Calculated properties

r2SCAN-D4//ωB97X-D3(BJ) run on the gas-phase dissociative ionization e⁻ + GaHMeCl → GaHMe⁺ + Cl + 2 e⁻ (remark: not checked against measurements) finished: E_th (thermochemical, 0 K) = 11.16 eV
LAK on r2SCAN geometries run on InGaZnO4 (amorphous), Ga atom (with a share of the trapped electrons; neighbours O at 1.86, 1.95 and 1.96 Å; nearest metal Zn at 2.80 Å; 3.11 Å from the defect) at an O vacancy holding one H (charge -1; as H on metal; the missing O was bonded to 2 Ga and 1 Zn; nearest metals Ga at 1.9 Å, Zn at 2.5 Å, Ga at 2.9 Å, Ga at 3.1 Å and In at 3.6 Å) (remark: such values missed their lab check; a learned potential made the glass; metals trap two of the electrons, and in HSE06 such forms are almost never as stable as charge +1; includes a lasting rearrangement of the glass; the sign means little, as η is near 1) finished: ⁷¹Ga NMR quadrupolar coupling parameter C_Q = -15.6 MHz, quadrupolar asymmetry = 0.89